DFT results

reaction H2* → 2 H* on Al-terminated RuAl(100) precovered with 14.9 F per nm², supercell area of 1.07 nm²; r2SCAN+rVV10//rev-vdW-DF2 (remark: not checked against measurements; the surface itself rearranges); reaction energy (each species adsorbed separately): -0.94 eV
otherwise hydrogen-terminated Si(001) 2x1 surface with rebonded SB-type steps, reaction GeH3SiH3(g) → GeH3* + SiH3* (dissociative adsorption) at two neighbouring rebonded atoms at a step's foot (bare Si and bare Si), 4.73 nm² supercell; RPBE//r2SCAN+rVV10 (remark: not checked against measurements; other bonds change too; the product isn't quite the equation's); reaction energy (from the separated reactants to the product): -0.79 eV
L12 Mg3In [Pm-3m], (110) top surface, current along [001], single crystal with fully diffuse surfaces; r2SCAN + a Boltzmann size-effect model (remark: not checked against measurements; its bulk resistivity comes from a calculation that missed its lab check); square-wire resistivity at 295 K (5 nm wide): 24.6 μΩ cm; square-wire resistivity at 295 K (10 nm wide): 15.3 μΩ cm; square-wire resistivity at 295 K (20 nm wide): 10.6 μΩ cm
rutile GeO2, V_O defect, charge 0, atom: O with 3 Ge at 1.81 to 1.89 Å, 3.9 Å from the defect; r2SCAN (remark: the vacancy's electrons may be shared out unevenly); Bader charge of O (ground state): -1.31 e; change in the Bader charge of O (from the perfect crystal): -0.02 e
cyclo[C(CHCH2)CHCHCHCHCH]* + * → cyclo[C(CHCH)CHCHCHCHCH]* + H* over Ru(10-15); harmonic transition-state theory on rev-vdW-DF2 (remark: this method missed its lab check on barriers); log10 of the forward rate constant in s⁻¹ (200 °C): 8.2; log10 of the forward rate constant in s⁻¹ (300 °C): 8.9; log10 of the forward rate constant in s⁻¹ (400 °C): 9.5; log10 of the backward rate constant in s⁻¹ (300 °C, per site at unit coverages): 6.8; log10 of the reaction probability per collision from the gas (300 °C): 0.0
GaAs [#216], Sb substituting for As at an intrinsic stacking fault (ISF) on (111), net charge 0 e; r2SCAN (VASP) (remark: not checked against measurements); segregation energy (on the site nearest the fault plane, negative if bound): -0.027 eV
(0001) surface of β-Si3N4 with NH2 and NH coverages of 6.0 and 6.0 nm⁻², surface N atom (bonded to 2 H, and to N of the adsorbate; accepting an H bond from N; 0.7 Å above the adsorbate-free surface's top heavy atom) beside reacted NH (turned into H3N2 (with NH2 from the slab, on Si)), at a coverage of 0.67/nm²; HSE06 ΔSCF on r2SCAN+rVV10 geometries (remark: its lab check passed, but had no case like this; other products may be lower); core-level N 1s binding energy (from the vacuum level of the adsorbate-free surface, calibrated to one measured line): 404.04 eV; core-level N 1s binding-energy shift (relative to the substrate's own line): 3.60 eV
H interstitial defect in a low-density amorphous InGaZnO4 network (4.75 g cm⁻³), 168-atom supercell, sample 5; HISS + transition-state theory with r2SCAN prefactors (remark: a learned potential made the glass; the activation energy is too high, to judge by measurements); activation energy of the defect's diffusivity (charge +1, 100 to 400 °C): 1.58 eV; log10 of the diffusivity's Arrhenius prefactor in cm²/s (charge +1, 100 to 400 °C): -1.0